Simulation summary

Compound, Space group, Method, Magnetic moment [μ_B/atom]
ZnSiP2, P-4m2, DFT-r2SCAN, 0.00